## Na$_{2}$Si$_{2}$O$_{5}$ (amorphous), one He atom, at one cell's bottleneck, in a ring of 2 Na, 5 Si and 7 O atoms, centred 1.22 Å from the nearest atom of the undisturbed glass, closest contact He to O 2.36 Å
r2SCAN on r2SCAN+rVV10 geometries results
remark: not checked against measurements; a learned potential made the glass; bonds of the glass change
activation energy for permeation, from the gas phase to the top of the easiest path through the glass: 0.39 eV
migration energy E$_{m}$ (deepest site to the peak of the lowest-barrier path across the glass): 0.35 eV

## wurtzite Zn$_{0.67}$Mg$_{0.33}$O with aluminum substituted on 8.33% of cation sites and a compensating cation-vacancy concentration of 4.17% of cation sites, zero pressure, single Zn$_{26}$Mg$_{16}$Al$_{4}$O$_{48}$ SQS realization, lowest switching path found with all atoms free to move independently, 48 f.u.
r2SCAN+rVV10 results
remark: not checked against measurements
ΔE$_{sw}$ (switching barrier): 21.1 meV per formula unit

## hafnon (hafnium orthosilicate), F on the O site neighboring a Hf monovacancy, charge -1, C1 symmetry, local vibrational mode: the highest of 3 found about its light atoms, mainly a stretch of Si-F, in a phonon gap
r2SCAN results
proportion of the vibrational mode's kinetic energy localised on the fluorine of the defect: 0.52
kinetic energy distribution (KED) fraction for one silicon atom 1.61 Å from the defect's fluorine: 0.35
angle between the c axis and the displacement of the defect F atom: 56 degrees

## AlN(0001) with its top Al layer fully capped by NH$_{2}$ and NH$_{3}$ in a 3:1 ratio, F atom (in C4HF5; bonded to C; F-C 1.32 Å; one of 2 alike) of reacted hexafluorobutadiene (split into C4HF5 (with H from the slab, on N) and F (with no bond to the surface)), adsorbate coverage of 1.00 per nm²
r2SCAN ΔSCF on r2SCAN+rVV10 geometries results
remark: not checked against measurements; the slab has an unscreened polarization field; other products may be lower
F 1s BE shift from gas-phase C$_{4}$F$_{6}$ F bonded to C with a 1.31 Å F–C bond: -2.86 eV
initial-state part of the F 1s shift (relative to F bonded to C in gaseous C4F6, F-C 1.31 Å): -1.92 eV
final-state (screening) part of the F 1s shift (relative to F bonded to C in gaseous C4F6, F-C 1.31 Å): -0.94 eV

## the reactant complex of the gas-phase protolysis CuCl + HBr → CuBr + HCl, singlet
PBE0-D3(BJ)//ωB97X-D3(BJ) results
remark: not checked against measurements
enthalpy relative to the separated reactants at 298 K: -87.1 kJ/mol

## zinc-blende SiGe, Ga on the Si site neighboring a Ge monovacancy, alloy with ordered site occupancy, spin-only moment 0 μ_B at charge state +1, 1 μ_B at charge state 0
DD-r2SCAN results
remark: the same atoms are lower as another defect; the carrier changes its orbital on the way; such barriers missed their lab check, and real ones can be far lower
activation barrier for capture of an electron at charge +1, Marcus model: 2.10 eV
classical barrier to hole trapping by the defect in charge state 0, from configuration-coordinate curves: 0.01 eV
nonradiative hole capture barrier in the Marcus approximation, charge state 0 before capture: 0.00 eV

## clean Si(100)-p(2×2) asymmetric-dimer surface after addition of 10.2 Cl/nm², one impact of a neutral 35 eV Ar atom, normal incidence, aimed at a point 0.1 Å from the middle of the widest gap between the top atoms, trajectory passing 0.29 Å from Cl 1.1 Å below the top and 0.60 Å from Si 3.0 Å below the top, slab at 0 K, depth measured down from the host's highest atom, negative above it
r2SCAN molecular dynamics results
remark: one trajectory, not a mean
increase in potential energy at t = 45.7 fs: 4.65 eV
increase in potential energy at t = 68.7 fs: 14.99 eV
increase in potential energy at t = 104.6 fs: 21.57 eV
increase in potential energy at t = 142.7 fs: 21.13 eV
increase in potential energy at t = 220.7 fs: 19.18 eV
increase in potential energy at t = 259.5 fs: 17.31 eV

## adsorbate-free β-Si$_{3}$N$_{4}$(0001), C atom (bonded to 2 C and Co) of intact adsorbed dicobalt hexacarbonyl tert-butylacetylene, adsorbate coverage of 0.67 per nm²
r2SCAN on r2SCAN+rVV10 geometries results
remark: the surface is metastable, as it has a lower form; partly dissociated, with a bond stretched by over 18%; at best metastable, as a reacted form is lower; a bond of the surface opens
net Bader charge of the carbon atom in the ground state: -0.27 e
C Bader charge (core-hole state, incl. hole charge): -1.08 e
Bader electrons gained by the adsorbate upon core-hole creation (overestimates the charge transfer): 0.43

## monoclinic HfO2 [P21/c], Sc on Hf's site next to interstitial Cu, charge +1, spin 1/2, about C1 symmetry, nucleus: Cu with 4 O at 1.90 to 1.93 Å, 1 Sc at 2.51 Å and 1 Hf at 2.59 Å, part of the defect and with the most spin
PBEsol on HSE06 geometries results
integrated spin magnetization in the atom's Voronoi volume: 0.517 electrons

## reaction Ir(MeCp)(chd)(g) + 27/2 O2(g) → Ir(s) + 12 CO2(g) + 9/2 H2(g) + 3 H2O(g), chd: 1,3-cyclohexadiene
RPBE//rev-vdW-DF2 results
remark: this method missed its lab check, putting depositions too far uphill
reaction energy without zero-point or thermal corrections: -54.54 eV
reaction Gibbs energy at 200 °C with all gaseous species at partial pressures of 1 bar: -57.73 eV
reaction Gibbs energy at 300 °C with all gaseous species at partial pressures of 1 bar: -58.30 eV
reaction Gibbs energy at 400 °C with all gaseous species at partial pressures of 1 bar: -58.90 eV

## H-covered GaN(10$\bar{1}$0) at a coverage of 6.1 H atoms/nm², starting from the clean surface, 0.99 nm² surface cell
r2SCAN+rVV10 results
remark: from a provisional projection
⟨ICOHP⟩ of intact N–Ga back bonds, before modification, surface N sites taking up 1 added H: -7.05 eV
post-modification mean ICOHP of surviving back bonds to Ga at surface N bonded to 1 added H: -5.51 eV

## dissociation of adsorbed SiH$_{3}$Cl into adsorbed SiH$_{3}$ and adsorbed Cl on the Si-terminated (110) surface of Mo$_{3}$Si precovered with 8.9 Cl per nm², surface cell area 1.35 nm²
harmonic transition-state theory on RPBE//rev-vdW-DF2 results
remark: the saddle has no imaginary mode on a rigid slab; the layer rearranges into a higher form than its reference, and a lower one may exist; DFT didn't follow the whole path
lg(k$_{fwd}$/s⁻¹) at 200 °C: -33.8
lg(k$_{fwd}$/s⁻¹) at 300 °C: -26.2
lg(k$_{fwd}$/s⁻¹) at 400 °C: -20.8
log10(s$_{r}$) at 300 °C, with s$_{r}$ the reactive sticking coefficient without blocking by the layer: -42.0

## Sr$_{4}$Ti$_{3}$O$_{10}$ in the Ruddlesden-Popper structure with potassium on strontium sites and tantalum on titanium sites (2 K and 2 Ta in 2 formula units), lowest-energy arrangement among those sampled, no residual stress, space group C2, a ≤ b on the ideal Ruddlesden-Popper lattice
r2SCAN+rVV10 results
remark: not checked against measurements; the Ruddlesden-Popper cell can't hold tilts that may lower it
a: 3.907 Å
b lattice parameter: 3.907 Å
lattice constant c: 28.751 Å
V/Z: 219.47 Å³
avg. ∠M–X–M (X = anion linking MX₆ octahedra): 169.9 degrees

## titanium disilicide (TiSi$_{2}$) [Cmcm], C49 structure, axes a < c < b, uniaxial tension along [100], other stresses relaxed
r2SCAN results
remark: past the first instability in r2SCAN
frequency of the softest non-translational phonon mode in a small supercell under 15% tensile strain (negative values denote imaginary modes): -1.94 THz

## nickel monoaluminide (NiAl) [Pm$\bar{3}$m], fluorine atoms randomly occupying nickel lattice sites, 24% of Ni sites, equivalent to 11.8 per 100 total lattice sites, no thermal vibrations, isotropic average
r2SCAN + Kubo-Greenwood on PBEsol geometries results
remark: the lattice partly rebuilt itself on relaxing
residual electrical resistivity: 120 μΩ cm
ratio of residual resistivity ρ$_{0}$ to defect content: 10 μΩ cm per % of sites

## O vacancy near the interface in Hf$_{0.5}$Zr$_{0.5}$O$_{2}$/SiO$_{2}$/Si(001), 2.7 Å into the amorphous Hf0.5Zr0.5O2 from interface 2, the first interface of SiO2 with Hf0.5Zr0.5O2, at a site bonded to 1 Hf + 2 Zr
TASK results
remark: one site in one model; a metastable level in HSE06; the same calculation in HSE06 missed its lab check
(+1/0) charge transition level above the Si VBM: 0.74 eV

## hafnium diboride (HfB$_{2}$) [P6/mmm], Y diffusing by the vacancy mechanism, Hf-site species + V_Hf pair, chemical-potential range cut off by elemental precipitation or spontaneous vacancies, stability against other compounds not imposed
optB86b-vdW on r2SCAN geometries results
remark: the same calculation in r2SCAN missed its lab check; may not be converged with the cell's size; diffusion in real samples may be far faster
Q with thermal equilibrium vacancies (Hf-rich limit): 11.34 eV
Q with thermal equilibrium vacancies (B-rich limit): 8.21 eV

## clean Ge(001)-2×1, reaction Si2H6(g) → Si2H5* + H* (dissociative adsorption) at neighbouring atoms of two dimers in one row (bare Ge and bare Ge), 2.56 nm² cell
rev-vdW-DF2//r2SCAN+rVV10 results
remark: not checked against measurements
pre-reaction adsorption energy, negative when bound: -0.47 eV
reaction energy relative to the separated reactants: -1.11 eV

## gas-phase ion-pair formation e⁻ + Sn(NMe2)3 → Sn(NMe2)2⁻ + NMe2⁺ (rearranged) + e⁻
B2GP-PLYP-D3(BJ)//ωB97X-D3(BJ) results
remark: not checked against measurements
E$_{th}$ (thermochemical, 0 K): 6.12 eV

## ruthenium metal (Ru) [P6$_{3}$/mmc], brittle cleavage along a (0001) sheet of Cd solutes occupying Ru lattice sites, Cd coverage 3.95 atoms nm⁻² or 1 per 4 primitive 1×1 cells, no net cell charge, cleavage through a 2.13 Å interlayer gap
r2SCAN results
remark: r2SCAN probably overstates the clean faces' magnetism
decohesion stress at 0.25 Å opening without atomic relaxation: 26.8 GPa
decohesion stress at 0.45 Å opening without atomic relaxation: 31.9 GPa
decohesion stress at 0.54 Å opening without atomic relaxation: 32.4 GPa
decohesion stress at 0.65 Å opening without atomic relaxation: 31.8 GPa
decohesion stress at 0.9 Å opening without atomic relaxation: 27.9 GPa
decohesion stress at 1.4 Å opening without atomic relaxation: 17.3 GPa

## the reaction Hf(HN(CH3)2)(N(CH3)2)2(NH2)(Cp)* → Hf(N(CH3)2)2(NH2)(Cp)* + HN(CH3)2* on Hf/N-terminated HfN(100)
harmonic transition-state theory on optB88-vdW//rev-vdW-DF2 results
remark: the same calculation in rev-vdW-DF2 missed its lab check on barriers; only an estimate, as no saddle converged
lg(k$_{fwd}$/s⁻¹) at 200 °C: 11.3
lg(k$_{fwd}$/s⁻¹) at 300 °C: 11.7
lg(k$_{fwd}$/s⁻¹) at 400 °C: 12.1
log10(k$_{rev}$/s⁻¹) at 300 °C, per site at unit coverages: 4.4

## a-InGaO (In:Ga = 1:1), O atom (bonded to 1 In and 2 Ga; 2.49 Å from the defect) at an O vacancy holding one H (charge -1; as H on metal; the missing O was bonded to 1 In and 3 Ga; nearest metals In at 1.5 Å, Ga at 1.7 Å, Ga at 2.1 Å, Ga at 2.7 Å and Ga at 3.0 Å)
LAK on r2SCAN geometries results
remark: such values missed their lab check; a learned potential made the glass; metals trap two of the electrons, and in HSE06 such forms are almost never as stable as charge +1; includes a lasting rearrangement of the glass
¹⁷O C_Q: 6.08 MHz

## amorphous indium gallium zinc oxide with an atomic ratio of In:Ga:Zn = 10:1:1, O atom (bonded to 3 In and 1 Ga; 2.85 Å from the defect) at interstitial H (charge -1; as a hydroxyl; nearest metals In at 2.5 Å, In at 2.7 Å, In at 2.8 Å, Ga at 2.8 Å and Ga at 2.9 Å)
r2SCAN results
remark: such values missed their lab check; a learned potential made the glass; it may ionize in a larger cell; metals trap two of the electrons, and in HSE06 such forms are almost never as stable as charge +1
¹⁷O C_Q: 4.82 MHz
electric-field-gradient (EFG) asymmetry η: 0.25

## all-amorphous Al$_{2}$O$_{3}$-on-InGaZn$_{4}$O$_{7}$ stack, O atom (bonded to 3 Al at 1.80 to 1.83 Å; 4.6 Å from the defect's centre; 0.2 Å into the amorphous Al2O3 from the interface) at an O vacancy (charge 0; 2.2 Å into the amorphous InGaZn4O7 from the interface) in a stack
HSE06 ΔSCF results
remark: atoms' shifts narrowly missed their lab check; one small model of the interface
core-level shift (CLS) of O 1s from its mean binding energy inside the pristine (defect-free) amorphous Al$_{2}$O$_{3}$: 1.05 eV

## reaction Mo(CH2CHCH2)Cp(CO)2* + O* → Mo(CH2CHCH)Cp(CO)2* + OH* on Mo(110) precovered with 9.1 O per nm², surface cell area 1.75 nm²
harmonic transition-state theory on r2SCAN+rVV10//rev-vdW-DF2 results
remark: the same calculation in rev-vdW-DF2 missed its lab check on clean surfaces' barriers; the layer rearranges into a higher form than its reference, and a lower one may exist; may be too fast, as any rise to the separated fragments isn't counted
log10 of the forward rate coefficient in s⁻¹ per surface site at 200 °C, for unit coverages of the reactants: -4.4
log10 of the forward rate coefficient in s⁻¹ per surface site at 300 °C, for unit coverages of the reactants: -1.4
log10 of the forward rate coefficient in s⁻¹ per surface site at 400 °C, for unit coverages of the reactants: 0.7

## 2H-tungsten(IV) selenide, P on the Se site neighboring a Se monovacancy, 2H polytype, at the measured lattice, charge -1, C1 symmetry, local vibrational mode: the 3rd highest of 3
PBEsol results
remark: may lie within the host's longitudinal optical band
harmonic vibrational frequency: 310 1/cm

## surface reaction CH$_{3}$C(CH)CH$_{3}$* → CH$_{3}$C(C)CH$_{3}$* + H* on aluminum-terminated D023-ZrAl$_{3}$(110)
RPBE//rev-vdW-DF2 results
remark: not checked against measurements
reaction energy at infinite separation of the adsorbed species: 0.59 eV

## reaction SiH3N(CH3)2* → N(CH3)2* + SiH3* on Ni-terminated δ-Ni2Si(100) (axes b < a < c) precovered with 13.4 Si per nm², surface cell area 1.05 nm²
rev-vdW-DF2 results
remark: the surface itself rearranges
nitrogen-silicon distance in the activated complex (bond being broken): 2.02 Å
magnitude of the imaginary frequency at the transition state in the rigid-slab approximation: 152 1/cm
Bader charge on the adsorbate in the transition state (net): -0.29 e
zero-point energy contribution to the forward activation barrier: -0.05 eV

## MgO [Fm-3m], interstitial O, charge -2, Td symmetry
HSE06 at r2SCAN's lattice results
⟨d(O–Mg)⟩ over 4 Mg neighbors of the defect O: 1.832 Å

## gaseous OMCTS, name: octamethylcyclotetrasiloxane
G0W0@ωB97X-D3(BJ)//ωB97X-D3(BJ) results
binding energy of the occupied level numbered 1 from the HOMO, degenerate sets counted once: 10.3 eV
binding energy of the occupied level numbered 2 from the HOMO, degenerate sets counted once: 11.0 eV
binding energy of the occupied level numbered 3 from the HOMO, degenerate sets counted once: 11.3 eV
binding energy of the occupied level numbered 4 from the HOMO, degenerate sets counted once: 11.8 eV
binding energy of the occupied level numbered 5 from the HOMO, degenerate sets counted once: 12.0 eV
binding energy of the occupied level numbered 6 from the HOMO, degenerate sets counted once: 12.1 eV

## zinc(II) oxide (ZnO), Mn on the Zn site, neutral charge state, spin moment 5 μ$_{B}$, defect density 1×10²⁰ cm⁻³
r2SCAN + T-matrix and Boltzmann transport results
remark: this method missed its lab check; leaves out scattering by the defect's spin or reorientation; the longest shear waves are probably too slow
mean phonon-defect scattering rate at 0.5 THz (force-constant perturbation only): 0.0073 ns⁻¹
mean phonon-defect scattering rate at 1 THz (force-constant perturbation only): 0.091 ns⁻¹

## Co substituting for one Cu atom at a depth of 1.8 Å in Cu(100)
RPBE on rescaled rev-vdW-DF2 geometries results
remark: the same calculation in rev-vdW-DF2 missed its lab check on pure metals; its moment differs between functionals, so its structure may too; a lower magnetic state may have been missed
E$_{f}$(Co_Cu) referenced to solid Cu and FM bulk Co: 0.62 eV